First-principles data

H penetration into Rh(100), θ_H = 1.7 atoms/nm², lowest subsurface minimum ≤ 2.15 Å deep → lowest minimum 2.15–4.3 Å deep, tunneling excluded | rev-vdW-DF2 + harmonic transition-state theory | common logarithm of the first-order rate constant (s⁻¹) at 200 °C: 7.9 | common logarithm of the first-order rate constant (s⁻¹) at 300 °C: 8.8 | common logarithm of the first-order rate constant (s⁻¹) at 400 °C: 9.4
gas-phase reaction CH2CHCHCH2 → CH2CCCH2 + H2 | transition-state theory on ωB97M-V//PBE0-D3(BJ) with Lindemann falloff (remark: this method missed its lab check on main-group rates) | log10 of the pressure-dependent rate constant in s⁻¹ at 300 °C and 100 Pa of N$_{2}$: -30.0
organosilicate glass (SiCOH) with two methyl groups to three Si (modelled as Si27C18O45H54), reaction Si-CH3 + H2S → Si-SH + CH4 of one molecule with one Si-CH3 bond, at one 1.84 Å bond picked as typical, with the attacked Si bonded to 3 O and 1 C, and the leaving C to 3 H and 1 Si at angles of 111°, 111° and 111° to the bond | transition-state theory on r2SCAN+rVV10 (remark: not checked against measurements; the glass is a bond-switching model; may be several orders of magnitude too high; no tunnelling or back reaction) | log10 of the reaction rate constant k in s⁻¹ at 25 °C, starting from the molecular precursor state beside the bond: -26.3 | common logarithm of the rate per bond in s⁻¹ at sorption equilibrium with 1 bar of gas at 25 °C: -33.0
near-surface C diffusion into the Si-terminated IrSi(011) slab, axes b < a < c, 1.3 C atoms/nm², from its most stable site up to 2.15 Å deep to that 2.15 to 4.3 Å deep | BEEF-vdW + harmonic transition-state theory on rescaled rev-vdW-DF2 geometries and vibrations (remark: not checked against measurements; a whole plane shifted sideways, so it may depend on the slab's size) | common logarithm of the first-order rate constant (s⁻¹) at 200 °C: -1.9 | common logarithm of the first-order rate constant (s⁻¹) at 300 °C: 0.7 | common logarithm of the first-order rate constant (s⁻¹) at 400 °C: 2.5
the gas-phase reaction Si2H6 → SiH3SiH + H2 | transition-state theory on r2SCAN-D4//PBE0-D3(BJ) with Lindemann falloff (remark: the same calculation in ωB97M-V missed its lab check on main-group rates; the saddle lies below the separated products; the program warned about an electronic state) | log10 of the pressure-dependent rate constant in s⁻¹ at 300 °C and 100 Pa of N$_{2}$: -5.7
amorphous Zn2SiO4, reaction Si-O + H2O → Si-OH + H-O of one molecule with one Si-O bond, at one 1.62 Å bond picked as typical, with the attacked Si bonded to 4 O, and the leaving O to 1 Si and 2 Zn at angles of 120° and 141° to the bond | transition-state theory on r2SCAN+rVV10 (remark: not checked against measurements; a learned potential made the glass; other bonds change too; may be several orders of magnitude too high; the search is unsure in glasses with a metal; the highest of 2 saddles; includes the molecule's move from another atom, where it may react more easily; rough, as the saddle's unstable mode wasn't resolved; the attacked bond doesn't fully break; no tunnelling or back reaction) | log10 of the reaction rate constant k in s⁻¹ at 25 °C, starting from the molecular precursor state beside the bond: 5.0
the gas-phase reaction cyclo[CH(SiI3)CHCHCHCH] → cyclo[CHCHCHCHCHI] + SiI2 | transition-state theory on CCSD(T)//PBE0-D3(BJ) with Lindemann falloff (remark: the same calculation in ωB97M-V missed its lab check on main-group rates; the saddle lies below the separated products) | log10 of the pressure-dependent rate constant in s⁻¹ at 300 °C and 100 Pa of N$_{2}$: -10.9
H diffusion into the Si-terminated (112) surface of tetragonal MoSi$_{2}$, 1.2 H atoms per nm², from the lowest-energy adsorption site to the lowest-energy subsurface site at depth ≤ 2.15 Å, without tunneling | r2SCAN+rVV10 + harmonic transition-state theory on rescaled rev-vdW-DF2 geometries and vibrations (remark: not checked against measurements) | common logarithm of the first-order rate constant (s⁻¹) at 200 °C: -6.9 | common logarithm of the first-order rate constant (s⁻¹) at 300 °C: -3.4 | common logarithm of the first-order rate constant (s⁻¹) at 400 °C: -0.9